Compound  Symmetry  Method  Result
Ba4Sc3O10  I4/mmm  DFT (r2SCAN)  density of states N(E) averaged over approximately EF ± 0.4 eV 0.970 states/eV per atom
PdV2S2Se4  C2/m  r2SCAN+rVV10  mean spacing of neighbouring layers 5.948 Å